First-principles data

intermetallic Ti2Sn in I4/mmm, no. 139, (0 0 1) facet, 4.5 Å thick film; LDA; surface energy γ 2.70 J/m^2
intermetallic RhNiCuZn in F-43m, no. 216, (1 1 0) facet, 8.2 Å thick film; MACE-MPA-0 (machine-learned potential); surface energy γ 1.43 J/m^2
intermetallic Hf6CoPd2 in Amm2, no. 38, (0 1 0) facet, 13.7 Å thick film; HSE06 (remark: doubtful: it includes the strain energy of another functional's geometry); surface energy γ 1.51 J/m^2
MnP-type WP, (0 1 0) facet, 9.7 Å thick film; optB88-vdW (remark: doubtful: it includes the strain energy of another functional's geometry); surface energy γ 2.19 J/m^2
intermetallic Ca2Rh in I4/mcm, no. 140, (1 0 1) facet, 9.2 Å thick film; PET-OMat-S (machine-learned potential); surface energy γ 0.60 J/m^2
BaCu2Sb2 in P4/nmm, (100) surface, 6.9 Å film; HSE06 (remark: doubtful: it includes the strain energy of another functional's geometry); surface energy γ 0.62 J/m^2
intermetallic Sc3Zn2In in P4/mmm, no. 123, (1 1 0) facet, 11.7 Å thick film; PBEsol; surface energy γ 1.36 J/m^2
potassium arsenide (KAs) in P212121, no. 19, (0 0 1) facet, 17.3 Å thick film; PBEsol; surface energy γ 0.22 J/m^2
chalcopyrite AgInSe2 in I-42d, no. 122, (1 1 0) facet, 10.7 Å thick film; SCAN (remark: doubtful: it includes the strain energy of another functional's geometry); surface energy γ 0.34 J/m^2
Y3Sb2S in P-3m1, no. 164, (11-20) facet, 12.5 Å thick film; PET-OMat-S (machine-learned potential); surface energy γ 0.90 J/m^2
CrPd4Au4 in I4/mmm, (110) surface, 11.9 Å film; r2SCAN (remark: not the ground state); surface energy γ 1.24 J/m^2
Co4PtNi8 in C2/m, (110) surface, 9.6 Å film; PBEsol; surface energy γ 2.77 J/m^2
intermetallic MnPt4Ni5 in P4/m, no. 83, (1 1 0) facet, 8.4 Å thick film; PBEsol; surface energy γ 2.71 J/m^2
intermetallic Ti5Ta in P-62m, no. 189, (10-10) facet, 17.4 Å thick film; PET-OMat-S (machine-learned potential); surface energy γ 1.78 J/m^2
sodium gallium iodide (Na4GaI5) in C2/m, no. 12, (1 0 0) facet, 19.7 Å thick film; SCAN (remark: doubtful: it includes the strain energy of another functional's geometry); surface energy γ 0.30 J/m^2
lanthanum iridium platinum silicide (LaIrPtSi2) in P4/nmm, no. 129, (1 0 0) facet, 8.4 Å thick film; N12-SX (remark: doubtful: it includes the strain energy of another functional's geometry); surface energy γ 1.94 J/m^2